Relaxed structures from a DFT study of these cases:
- P on Si's site with added H near the interface of HfO2/SiO2 on Si(001)
- P on Si's site near the interface of HfO2/SiO2 on Si(001)

They can include metastable forms and reference structures, such as a clean host or a free molecule. Learned potentials proposed many of the starting structures, and made any amorphous part.

A periodic cell (H5Hf33O130PSi121, charge +1, net moment 1 μB), relaxed in r2SCAN:
290
Lattice="10.8885 0 0 0 10.8885 0 1.0762 -0.3654 37.9438" pbc="T T T"
O 2.842 2.765 0.144
O 8.296 8.144 0.194
Si 9.447 9.293 0.229
Si 4.024 3.888 0.253
Si 1.986 7.074 0.347
Si 1.579 1.764 0.392
Si 4.086 9.423 0.392
Si 7.504 1.823 0.537
Si 7.181 6.995 0.462
Si 9.175 3.606 0.577
Si 0.22 8.172 1.515
Si 2.814 0.091 1.593
Si 5.668 2.816 1.619
Si 8.479 0.047 1.688
Si 3.018 5.493 1.692
Si 5.618 8.225 1.711
Si 0.089 2.79 1.834
Si 8.287 5.408 1.766
Si 4.26 1.43 2.947
Si 1.549 4.191 3.043
Si 9.75 6.824 2.967
Si 1.51 9.563 2.963
Si 7.019 9.604 3.014
Si 6.922 4.122 3.137
Si 4.33 6.833 3.096
Si 9.773 1.319 3.174
Si 5.625 0.08 4.338
Si 2.895 8.22 4.341
Si 8.342 2.727 4.427
Si 2.916 2.783 4.365
Si 0.176 5.509 4.397
Si 8.374 8.196 4.354
Si 0.246 -0.027 4.473
Si 5.634 5.494 4.5
Si 1.513 6.892 5.716
Si 4.253 9.612 5.694
Si 1.596 1.405 5.765
Si 6.97 1.387 5.769
Si 4.263 4.121 5.798
Si 9.723 4.115 5.762
Si 7.034 6.839 5.798
Si 9.715 9.524 5.773
Si 8.347 0.009 7.102
Si 2.941 0.055 7.137
Si 5.631 2.747 7.14
Si 0.216 2.755 7.12
Si 2.833 5.508 7.057
Si 11.068 8.181 7.143
Si 5.641 8.284 7.055
Si 8.387 5.466 7.164
P 4.033 7.095 8.207
Si 4.318 1.385 8.518
Si 9.737 1.352 8.475
Si 7.069 4.023 8.495
Si 1.576 4.133 8.51
Si 9.749 6.813 8.532
Si 7.02 9.547 8.519
Si 1.538 9.571 8.46
H 4.933 6.134 9.143
Si 11.058 -0.017 9.837
Si 2.974 2.78 9.845
Si 2.9 8.244 9.826
Si 5.702 0.038 9.871
Si 8.392 2.67 9.871
Si 11.093 5.441 9.888
Si 8.376 8.166 9.882
Si 5.901 5.193 10.112
Si 1.585 1.365 11.082
Si 9.709 4.066 11.218
Si 1.619 6.789 11.2
Si 4.391 9.511 11.182
Si 7.051 1.338 11.307
Si 7.071 6.807 11.3
Si 9.723 9.52 11.275
Si 4.335 4.014 11.358
Si 2.991 0.053 12.403
Si 11.089 2.635 12.45
Si 8.402 5.434 12.642
Si 2.997 5.497 12.615
Si 5.694 8.158 12.648
Si 11.149 8.156 12.576
Si 8.349 -0.064 12.713
Si 5.711 2.664 12.729
Si 1.561 4.02 13.721
Si 1.694 9.588 13.758
Si 9.804 1.304 13.94
Si 4.301 1.249 13.974
Si 9.802 6.798 13.974
Si 7.041 4.093 14.07
Si 4.271 6.898 14.064
Si 7.02 9.457 14.175
Si 2.646 2.491 15.085
Si 10.994 5.156 15.116
Si 0.571 0.16 15.179
Si 8.763 2.942 15.223
Si 3.289 8.742 15.249
Si 5.869 5.745 15.333
Si 5.114 10.35 15.287
Si 8.274 7.828 15.478
O 1.573 1.375 15.612
O 9.887 4.057 15.69
O 7.095 6.737 15.752
H 0.912 5.762 16.195
O 3.063 3.321 16.412
O 8.216 2.155 16.541
O 11.211 10.217 16.567
H 5.395 -0.101 16.684
O 5.109 5.424 16.731
O 2.49 8.618 16.7
O 8.925 8.091 16.961
Si 1.292 9.341 17.56
O 6.498 3.566 17.835
Si 7.867 2.716 18.027
Si 2.6 3.37 17.97
O 10.041 5.902 17.975
O 1.078 3.97 18.087
Si 5.327 4.644 18.129
Si 9.793 7.488 18.213
O 11.232 8.229 18.243
O 9.233 3.469 18.511
O 2.688 1.881 18.56
O 3.843 4.195 18.637
Si 10.511 4.493 18.662
O 1.978 10.253 18.698
O 7.412 1.527 18.991
O 5.965 5.561 19.294
Si 2.077 0.756 19.536
O 9.002 7.726 19.629
O 0.575 1.279 19.887
O 6.664 10.077 19.982
O 10.731 4.764 20.224
Si 7.529 0.55 20.264
O 9.131 0.275 20.409
Si 6.392 5.192 20.818
O 2.943 0.583 20.878
Si 10.389 1.042 21.049
O 7.835 4.532 21.081
Si 9.198 7.997 21.226
Hf 5.995 8.812 21.325
O 5.285 4.161 21.439
O 6.387 6.67 21.505
O 10.373 8.961 21.562
O 7.09 1.206 21.661
O 3.253 5.762 21.66
Hf 9.719 4.473 21.838
O 10.032 2.428 21.887
O 4.142 8.237 21.864
O 9.323 6.589 22.081
O 1.546 7.701 22.145
O 7.862 8.582 22.052
O 2.853 3.146 22.166
Si 3.888 4.371 22.194
O 11.031 0.286 22.332
Si 3.011 7.192 22.363
O 5.382 10.291 22.581
Hf 3.152 1.042 22.797
O 11.293 4.824 23.145
Hf 0.689 9.239 23.116
Hf 7.582 6.651 23.335
O 2.578 9.961 23.285
Hf 6.577 0.857 23.547
O 4.905 1.972 23.586
O 1.585 1.82 23.729
O 6.469 5.023 23.816
O 3.837 4.609 23.85
O 8.859 4.874 23.946
Hf 10.431 1.546 23.955
O 8.406 1.995 24.005
O 3.345 7.218 24.039
O 5.876 7.632 24.028
Hf 4.43 9.205 24.128
Hf 1.843 3.835 24.174
Hf 10.427 6.041 24.734
O 11.459 7.836 24.653
O 10.629 10.609 24.729
O 8.729 7.464 24.787
O 6.212 10.156 24.896
O 3.709 0.349 25.049
Hf 7.5 3.618 25.009
Hf 5.035 5.937 24.979
O 10.994 3.082 25.254
O 1.376 5.488 25.466
O 6.579 1.681 25.55
Hf 4.539 2.214 25.722
O 2.711 3.019 25.898
O 5.584 4.024 25.925
Hf 2.15 7.327 26.006
O 3.709 8.783 26.027
O 6.693 6.285 26.317
O 3.755 6.035 26.504
O 8.595 9.78 26.52
O 9.783 6.003 26.607
Hf 6.812 -0.236 26.76
O 1.446 0.786 26.845
Hf 8.291 7.598 26.781
Hf 10.513 10.431 26.783
O 7.989 3.769 26.903
O 1.272 9.13 26.861
Hf 3.01 10.486 26.897
O 9.914 1.464 27.028
Hf 0.929 2.725 27.153
O 4.681 0.9 27.349
O 6.489 8.823 27.555
Hf 6.5 4.927 27.886
O 9.966 7.954 28.015
O 1.934 6.912 28.065
O 7.256 1.141 28.193
O 10.38 3.923 28.201
O 2.231 3.8 28.317
Hf 8.866 2.505 28.371
O 4.894 3.677 28.445
Hf 3.369 5.48 28.486
O 8.015 6.182 28.544
Hf 9.946 5.865 28.744
O 5.214 6.397 28.845
O 2.761 9.729 28.857
O 10.609 10.344 28.868
Hf 0.826 8.523 28.968
Hf 5.585 1.889 29.196
O 0.912 1.877 29.345
O 7.286 3.48 29.398
Hf 5.754 8.337 29.383
O 5.394 10.492 29.652
O 3.716 1.517 29.896
O 11.058 6.951 30.111
Hf 2.343 2.98 30.196
O 9.264 1.892 30.27
O 2.892 5.126 30.376
O 7.37 8.218 30.363
Hf 3.589 10.372 30.511
Hf 10.886 0.501 30.577
O 9.524 4.677 30.737
O 4.39 8.481 30.886
O 0.917 9.375 30.877
O 5.84 2.509 31.233
Hf 7.915 3.255 31.383
O 1.931 0.873 31.602
O 1.043 3.702 31.651
Si 7.697 8.419 31.931
Si 10.565 4.519 31.952
O 3.49 3.394 32.066
O 7.058 4.939 32.066
Hf 11.15 7.88 32.12
O 9.158 7.859 32.201
O 9.869 0.102 32.273
O 2.381 7.226 32.254
O 7.446 9.967 32.308
Hf 2.502 5.199 32.447
Si 4.818 2.61 32.502
O 7.799 1.725 32.632
O 11.222 5.829 32.619
O 6.486 7.603 32.749
O 3.198 9.851 32.696
Si 8.395 0.26 32.912
O 4.245 1.133 32.893
O 4.708 5.956 32.938
Hf 4.044 7.968 32.943
Si 2.733 0.488 32.986
O 9.748 3.609 33.062
Si 6.358 5.95 33.077
O 5.429 3.33 33.837
O 11.188 8.732 33.919
O 1.91 0.793 34.31
O 2.417 5.213 34.418
O 8.247 0.08 34.541
O 7.17 5.847 34.495
Si 9.966 3.456 34.715
O 3.402 7.636 34.812
O 11.49 2.902 35.07
O 9.242 7.482 35.239
O 8.775 2.529 35.261
O 3.471 2.556 35.333
O 9.622 4.928 35.282
Si 10.741 8.152 35.342
Si 1.938 1.976 35.425
Si 5.097 2.814 35.357
Si 2.426 6.473 35.423
Si 7.795 1.259 35.542
O 6.183 1.59 35.526
Si 8.468 6.074 35.451
O 11.81 7.003 35.739
O 5.421 3.83 36.602
O 10.783 9.245 36.585
O 1.842 1.292 36.9
O 2.857 5.908 36.897
O 8.139 0.795 37.05
O 7.84 6.015 36.956
H 5.81 9.628 37.127
H 10.755 3.674 37.204
O 4.067 7.929 37.881

A periodic cell (H5Hf33O130PSi121, charge +1, net moment 1 μB), relaxed in r2SCAN:
290
Lattice="10.8885 0 0 0 10.8885 0 1.0762 -0.3654 37.9438" pbc="T T T"
O 2.86 2.733 0.161
O 8.339 8.111 0.212
Si 9.481 9.267 0.238
Si 4.052 3.844 0.268
Si 2.025 7.044 0.34
Si 1.597 1.734 0.403
Si 4.118 9.396 0.401
Si 7.53 1.796 0.533
Si 7.216 6.969 0.475
Si 9.199 3.583 0.579
Si 0.269 8.144 1.528
Si 2.839 0.054 1.617
Si 5.69 2.755 1.646
Si 8.503 0.025 1.692
Si 3.047 5.462 1.7
Si 5.647 8.2 1.727
Si 0.108 2.768 1.848
Si 8.325 5.381 1.786
Si 4.288 1.364 2.99
Si 1.582 4.159 3.049
Si 9.815 6.788 2.972
Si 1.547 9.528 2.992
Si 7.046 9.587 3.017
Si 6.942 4.091 3.134
Si 4.345 6.813 3.105
Si 9.793 1.294 3.179
Si 8.428 8.183 4.322
Si 5.635 -0.014 4.415
Si 2.943 2.747 4.385
Si 8.361 2.705 4.432
Si 0.236 5.482 4.434
Si 2.947 8.204 4.403
Si 5.65 5.464 4.493
Si 0.269 10.834 4.484
Si 7.111 6.802 5.707
Si 1.635 1.351 5.779
Si 6.983 1.368 5.766
Si 4.273 4.103 5.808
Si 9.764 4.073 5.761
Si 1.572 6.868 5.774
Si 4.354 9.46 5.834
Si 9.735 9.504 5.781
Si 8.365 0.015 7.096
Si 0.237 2.711 7.125
Si 5.639 2.728 7.137
Si 8.409 5.443 7.128
Si 2.88 5.474 7.142
Si 2.987 -0.012 7.158
Si 11.081 8.162 7.159
Si 5.859 7.968 7.356
H 6.691 6.946 8.268
Si 4.298 1.395 8.521
Si 9.709 1.376 8.475
Si 1.542 4.118 8.511
Si 6.983 4.116 8.466
P 4.181 6.797 8.529
Si 9.714 6.824 8.526
Si 1.554 9.542 8.481
Si 7.052 9.615 8.546
Si 11.046 -0.01 9.836
Si 8.322 2.729 9.848
Si 2.944 2.794 9.848
Si 5.62 5.488 9.841
Si 5.681 0.063 9.881
Si 11.062 5.454 9.884
Si 2.899 8.184 9.869
Si 8.371 8.212 9.899
Si 1.55 1.388 11.077
Si 9.661 4.089 11.2
Si 1.556 6.807 11.233
Si 6.964 6.855 11.216
Si 4.358 9.53 11.186
Si 7.019 1.381 11.301
Si 4.304 4.128 11.271
Si 9.713 9.547 11.289
Si 2.95 0.075 12.396
Si 11.047 2.663 12.443
Si 2.952 5.521 12.621
Si 8.303 5.464 12.573
Si 11.106 8.182 12.601
Si 8.323 -0.026 12.707
Si 5.666 2.75 12.665
Si 5.669 8.195 12.654
Si 1.51 4.051 13.721
Si 1.664 9.612 13.764
Si 4.262 1.315 13.921
Si 9.774 1.333 13.939
Si 9.704 6.821 13.927
Si 6.993 4.132 14.047
Si 4.235 6.933 14.061
Si 6.993 9.502 14.171
Si 2.609 2.525 15.075
Si 10.915 5.195 15.081
Si 0.545 0.189 15.182
Si 8.713 2.971 15.206
Si 3.272 8.789 15.246
Si 5.829 5.779 15.332
Si 5.086 10.424 15.256
Si 8.23 7.857 15.476
O 1.554 1.398 15.612
O 9.827 4.092 15.678
O 7.042 6.781 15.763
H 0.817 5.842 16.15
O 3.05 3.341 16.404
O 8.165 2.184 16.523
H 5.362 -0.011 16.648
O 11.188 10.246 16.572
O 5.083 5.435 16.732
O 2.479 8.659 16.7
O 8.908 8.106 16.95
Si 1.272 9.367 17.559
O 6.465 3.575 17.855
Si 7.84 2.731 18.02
Si 2.578 3.39 17.959
O 10.017 5.918 17.977
O 1.054 3.988 18.062
Si 5.3 4.662 18.132
Si 9.775 7.506 18.204
O 11.215 8.245 18.231
O 9.212 3.481 18.494
O 2.667 1.901 18.552
O 3.814 4.217 18.637
Si 10.489 4.504 18.649
O 1.954 10.272 18.705
O 7.407 1.532 18.982
O 5.942 5.581 19.295
Si 2.063 0.778 19.534
O 8.988 7.746 19.625
O 0.564 1.304 19.892
O 6.659 10.085 19.98
O 10.719 4.76 20.213
Si 7.522 0.56 20.259
O 9.124 0.284 20.409
Si 6.386 5.202 20.813
O 2.936 0.602 20.872
Si 10.379 1.052 21.051
O 7.83 4.542 21.069
Si 9.192 8.006 21.222
Hf 5.993 8.819 21.321
O 5.283 4.167 21.436
O 6.385 6.677 21.506
O 10.371 8.965 21.56
O 7.082 1.217 21.656
O 3.253 5.769 21.658
Hf 9.714 4.481 21.832
O 10.022 2.436 21.894
O 4.142 8.243 21.87
O 9.317 6.596 22.073
O 1.545 7.706 22.143
O 7.858 8.591 22.053
O 2.851 3.154 22.167
Si 3.887 4.378 22.193
O 11.022 0.291 22.331
Si 3.01 7.197 22.364
O 5.38 10.297 22.578
Hf 3.151 1.047 22.792
O 11.291 4.828 23.14
Hf 0.687 9.244 23.114
Hf 7.58 6.655 23.334
O 2.576 9.968 23.281
Hf 6.576 0.861 23.544
O 4.903 1.976 23.588
O 1.584 1.822 23.726
O 3.837 4.616 23.849
O 6.469 5.025 23.814
O 8.858 4.878 23.942
Hf 10.429 1.55 23.956
O 8.405 1.996 24.006
O 3.343 7.222 24.039
O 5.876 7.633 24.031
Hf 4.43 9.208 24.126
Hf 1.843 3.838 24.169
Hf 10.428 6.043 24.731
O 11.459 7.838 24.651
O 10.632 10.612 24.728
O 8.73 7.465 24.786
O 6.216 10.157 24.892
Hf 7.5 3.62 25.009
Hf 5.037 5.938 24.979
O 3.712 0.347 25.05
O 10.996 3.086 25.253
O 6.579 1.682 25.55
O 1.377 5.49 25.462
Hf 4.54 2.213 25.723
O 2.713 3.02 25.893
O 5.585 4.025 25.925
Hf 2.152 7.327 26.003
O 3.712 8.782 26.026
O 6.698 6.281 26.318
O 3.756 6.035 26.503
O 8.6 9.778 26.519
O 9.786 6.001 26.605
Hf 6.816 -0.239 26.756
O 1.452 0.785 26.845
Hf 8.295 7.595 26.781
Hf 10.518 10.43 26.782
O 7.992 3.765 26.902
O 1.275 9.128 26.862
Hf 3.016 10.484 26.898
O 9.921 1.462 27.026
Hf 0.934 2.725 27.149
O 4.686 0.897 27.35
O 6.495 8.819 27.554
Hf 6.505 4.923 27.886
O 9.969 7.95 28.017
O 1.936 6.908 28.064
O 7.263 1.137 28.191
O 10.386 3.919 28.201
O 2.237 3.796 28.314
Hf 8.872 2.502 28.371
O 4.901 3.669 28.445
Hf 3.372 5.479 28.483
O 8.019 6.176 28.545
Hf 9.951 5.861 28.743
O 5.218 6.393 28.843
O 2.768 9.723 28.857
O 10.617 10.34 28.868
Hf 0.831 8.519 28.967
Hf 5.593 1.883 29.197
O 0.923 1.873 29.346
O 7.293 3.475 29.4
Hf 5.765 8.331 29.382
O 5.402 10.484 29.652
O 3.726 1.509 29.899
O 11.063 6.945 30.112
Hf 2.356 2.974 30.193
O 9.272 1.885 30.269
O 2.903 5.12 30.375
O 7.379 8.206 30.366
Hf 3.598 10.364 30.511
Hf 10.896 0.496 30.575
O 9.533 4.667 30.742
O 4.402 8.472 30.886
O 0.927 9.368 30.877
O 5.852 2.499 31.237
Hf 7.926 3.246 31.384
O 1.941 0.863 31.606
O 1.057 3.695 31.649
Si 7.709 8.411 31.933
Si 10.577 4.508 31.955
O 3.505 3.388 32.065
O 7.074 4.928 32.078
Hf 11.162 7.871 32.12
O 9.171 7.854 32.205
O 9.882 0.092 32.27
O 2.393 7.218 32.254
O 7.456 9.959 32.305
Hf 2.513 5.19 32.444
Si 4.83 2.601 32.506
O 7.813 1.716 32.636
O 11.233 5.82 32.619
O 3.211 9.842 32.697
O 6.502 7.595 32.756
Si 8.409 0.25 32.91
O 4.255 1.126 32.898
O 4.724 5.947 32.942
Hf 4.057 7.958 32.942
Si 2.744 0.478 32.988
O 9.769 3.594 33.067
Si 6.374 5.942 33.086
O 5.439 3.317 33.844
O 11.204 8.714 33.924
O 1.925 0.777 34.316
O 2.433 5.197 34.414
O 8.268 0.062 34.538
O 7.184 5.839 34.506
Si 9.985 3.439 34.719
O 3.417 7.623 34.812
O 11.508 2.884 35.081
O 3.489 2.536 35.347
O 8.794 2.511 35.264
O 9.638 4.911 35.287
O 9.261 7.466 35.25
Si 10.762 8.132 35.347
Si 1.956 1.956 35.435
Si 5.116 2.79 35.362
Si 2.445 6.455 35.42
Si 7.815 1.24 35.54
O 6.201 1.565 35.52
Si 8.486 6.058 35.459
O 11.829 6.982 35.744
O 5.449 3.791 36.618
O 10.809 9.221 36.595
O 1.862 1.267 36.909
O 2.884 5.885 36.89
O 8.158 0.774 37.047
O 7.869 5.994 36.969
H 5.838 9.615 37.139
H 10.783 3.659 37.21
O 4.113 7.893 37.879

A periodic cell (H5Hf33O130PSi121, charge +2), relaxed in r2SCAN:
290
Lattice="10.8885 0 0 0 10.8885 0 1.0762 -0.3654 37.9438" pbc="T T T"
O 2.852 2.719 0.173
O 8.312 8.121 0.223
Si 9.465 9.266 0.226
Si 4.035 3.841 0.254
Si 2.001 7.024 0.327
Si 1.581 1.724 0.381
Si 4.103 9.374 0.366
Si 7.515 1.794 0.524
Si 7.199 6.969 0.462
Si 9.181 3.579 0.566
Si 0.244 8.133 1.508
Si 2.82 0.029 1.56
Si 5.68 2.77 1.627
Si 8.491 0.02 1.685
Si 3.03 5.452 1.687
Si 5.634 8.199 1.714
Si 0.09 2.754 1.824
Si 8.3 5.372 1.773
Si 4.282 1.33 2.921
Si 1.563 4.14 3.023
Si 9.774 6.791 2.962
Si 1.53 9.521 2.96
Si 7.046 9.566 3.019
Si 6.922 4.093 3.139
Si 4.342 6.799 3.084
Si 9.779 1.292 3.173
Si 2.91 2.675 4.293
Si 2.927 8.186 4.342
Si 5.642 0.009 4.369
Si 8.341 2.699 4.419
Si 0.195 5.45 4.396
Si 8.402 8.163 4.356
Si 5.634 5.476 4.504
Si 0.255 10.821 4.46
Si 4.259 4.012 5.707
Si 1.51 6.892 5.709
Si 1.601 1.354 5.756
Si 6.975 1.368 5.771
Si 9.717 4.082 5.759
Si 7.056 6.816 5.8
Si 4.267 9.542 5.756
Si 9.736 9.499 5.782
Si 2.588 5.176 6.815
Si 2.957 0.034 7.149
Si 8.37 0.009 7.095
Si 5.628 2.733 7.136
Si 11.072 2.69 7.094
Si 5.731 8.262 7.13
Si 8.406 5.456 7.159
Si 11.087 8.167 7.17
H 3.657 6.185 7.869
Si 4.321 1.383 8.524
Si 9.712 1.352 8.493
Si 1.502 4.06 8.523
Si 6.997 4.105 8.478
Si 9.746 6.815 8.541
Si 1.593 9.534 8.481
Si 7.072 9.588 8.546
P 4.528 7.038 8.707
Si 11.082 -0.018 9.844
Si 2.975 2.788 9.841
Si 5.714 0.063 9.886
Si 8.349 2.732 9.861
Si 5.729 5.469 9.943
Si 11.094 5.46 9.895
Si 8.405 8.197 9.9
Si 2.97 8.255 9.932
Si 1.574 1.399 11.089
Si 9.69 4.098 11.216
Si 1.613 6.808 11.23
Si 7.047 1.386 11.311
Si 4.305 4.136 11.291
Si 7.045 6.869 11.289
Si 4.405 9.589 11.254
Si 9.734 9.557 11.294
Si 2.977 0.119 12.435
Si 11.068 2.668 12.45
Si 2.978 5.533 12.65
Si 8.368 5.469 12.623
Si 11.143 8.188 12.591
Si 8.347 -0.019 12.72
Si 5.696 2.76 12.673
Si 5.704 8.213 12.684
Si 1.532 4.053 13.732
Si 1.689 9.623 13.767
Si 4.296 1.344 13.958
Si 9.801 1.34 13.952
Si 9.767 6.836 13.961
Si 7.022 4.136 14.067
Si 4.27 6.946 14.082
Si 7.027 9.514 14.2
Si 2.631 2.538 15.098
Si 10.957 5.197 15.114
Si 0.566 0.188 15.192
Si 8.737 2.97 15.226
Si 5.858 5.783 15.35
Si 3.294 8.801 15.259
Si 5.114 10.436 15.277
Si 8.268 7.869 15.495
O 1.584 1.394 15.606
O 9.852 4.097 15.677
O 7.084 6.781 15.749
H 0.878 5.819 16.181
O 3.047 3.368 16.416
O 8.189 2.178 16.532
O 11.205 10.243 16.572
H 5.388 -0.004 16.67
O 5.101 5.454 16.739
O 2.494 8.665 16.698
O 8.932 8.12 16.963
Si 1.289 9.371 17.572
O 6.475 3.579 17.822
Si 7.847 2.735 18.03
Si 2.584 3.403 17.982
O 10.033 5.923 17.966
O 1.06 3.996 18.075
Si 5.317 4.666 18.141
Si 9.794 7.508 18.223
O 11.237 8.245 18.235
O 9.217 3.493 18.491
O 2.679 1.908 18.554
O 3.829 4.229 18.64
Si 10.494 4.514 18.666
O 1.976 10.284 18.699
O 7.398 1.543 18.988
O 5.97 5.577 19.296
Si 2.078 0.786 19.545
O 9 7.745 19.63
O 0.575 1.304 19.89
O 6.664 10.087 19.977
O 10.719 4.78 20.222
Si 7.527 0.56 20.263
O 9.133 0.295 20.389
Si 6.396 5.205 20.824
O 2.951 0.605 20.875
Si 10.385 1.057 21.049
O 7.837 4.539 21.073
Si 9.197 8.011 21.232
Hf 5.995 8.827 21.329
O 5.285 4.173 21.434
O 6.393 6.684 21.506
O 10.378 8.972 21.553
O 7.094 1.213 21.662
O 3.254 5.771 21.656
Hf 9.716 4.484 21.848
O 10.027 2.441 21.887
O 4.144 8.245 21.859
O 9.319 6.601 22.079
O 1.548 7.71 22.14
O 7.863 8.6 22.056
O 2.856 3.155 22.165
Si 3.889 4.382 22.194
O 11.022 0.294 22.329
Si 3.013 7.2 22.361
O 5.378 10.305 22.581
Hf 3.158 1.051 22.802
O 11.296 4.834 23.143
Hf 0.691 9.246 23.114
Hf 7.583 6.664 23.341
O 2.578 9.971 23.28
Hf 6.579 0.864 23.552
O 4.908 1.982 23.592
O 1.586 1.826 23.725
O 3.838 4.62 23.849
O 6.472 5.032 23.813
O 8.862 4.881 23.942
Hf 10.431 1.552 23.956
O 8.407 2.003 24.005
O 3.346 7.227 24.037
O 5.877 7.641 24.029
Hf 4.429 9.213 24.13
Hf 1.846 3.842 24.172
O 11.462 7.84 24.65
Hf 10.431 6.046 24.736
O 10.633 10.614 24.727
O 8.734 7.47 24.79
O 6.215 10.16 24.895
O 3.711 0.353 25.049
Hf 7.501 3.624 25.01
Hf 5.038 5.943 24.978
O 10.996 3.089 25.251
O 1.379 5.493 25.466
O 6.582 1.685 25.554
Hf 4.543 2.218 25.728
O 2.713 3.022 25.895
O 5.586 4.029 25.922
Hf 2.152 7.331 26.003
O 3.712 8.787 26.028
O 6.698 6.284 26.316
O 3.758 6.039 26.503
O 8.599 9.779 26.52
O 9.785 6.001 26.607
Hf 6.815 -0.24 26.761
O 1.449 0.789 26.845
Hf 8.293 7.598 26.784
Hf 10.517 10.433 26.779
O 7.991 3.766 26.905
O 1.273 9.13 26.862
Hf 3.013 10.488 26.898
O 9.918 1.466 27.024
Hf 0.929 2.727 27.146
O 4.684 0.897 27.351
O 6.497 8.817 27.557
Hf 6.501 4.924 27.883
O 9.966 7.948 28.02
O 1.933 6.908 28.064
O 7.26 1.135 28.194
O 10.382 3.919 28.204
O 2.233 3.795 28.315
Hf 8.868 2.502 28.37
O 4.896 3.665 28.438
Hf 3.367 5.479 28.479
O 8.015 6.176 28.546
Hf 9.946 5.86 28.742
O 5.213 6.39 28.844
O 2.763 9.722 28.856
O 10.612 10.34 28.866
Hf 0.827 8.519 28.965
Hf 5.588 1.883 29.192
O 0.914 1.871 29.348
O 7.285 3.473 29.4
Hf 5.761 8.328 29.382
O 5.395 10.477 29.649
O 3.722 1.507 29.901
O 11.058 6.945 30.115
Hf 2.349 2.97 30.19
O 9.263 1.883 30.273
O 2.897 5.12 30.374
O 7.373 8.204 30.369
Hf 3.594 10.36 30.507
Hf 10.888 0.495 30.573
O 9.522 4.664 30.744
O 4.397 8.468 30.891
O 0.92 9.367 30.877
O 5.847 2.494 31.237
Hf 7.917 3.242 31.38
O 1.936 0.861 31.604
O 1.049 3.695 31.649
Si 7.699 8.411 31.935
Si 10.569 4.507 31.953
O 3.496 3.386 32.066
O 7.066 4.924 32.081
Hf 11.15 7.868 32.11
O 9.16 7.854 32.216
O 9.874 0.09 32.273
O 2.382 7.217 32.257
O 7.445 9.959 32.309
Hf 2.503 5.189 32.434
Si 4.821 2.599 32.501
O 7.806 1.718 32.647
O 11.223 5.819 32.62
O 3.206 9.84 32.702
O 6.492 7.593 32.758
Si 8.401 0.249 32.908
O 4.247 1.128 32.909
O 4.713 5.944 32.943
Hf 4.047 7.956 32.938
Si 2.737 0.476 32.984
O 9.762 3.592 33.069
Si 6.362 5.941 33.081
O 5.429 3.317 33.842
O 11.201 8.709 33.924
O 1.913 0.779 34.311
O 2.414 5.186 34.412
O 8.261 0.06 34.541
O 7.17 5.837 34.507
Si 9.973 3.439 34.715
O 3.407 7.612 34.821
O 11.494 2.887 35.089
O 8.787 2.512 35.28
O 9.627 4.908 35.293
O 9.251 7.465 35.261
Si 10.754 8.127 35.34
Si 1.942 1.959 35.421
O 3.477 2.535 35.358
Si 5.103 2.79 35.352
Si 8.475 6.056 35.449
Si 2.43 6.445 35.411
Si 7.803 1.24 35.532
O 6.19 1.569 35.529
O 11.82 6.983 35.76
O 5.43 3.794 36.615
O 10.795 9.222 36.593
O 1.842 1.266 36.9
O 2.858 5.859 36.889
O 8.136 0.769 37.049
O 7.855 5.989 36.967
H 5.838 9.577 37.108
H 10.768 3.672 37.206
O 4.105 7.86 37.872
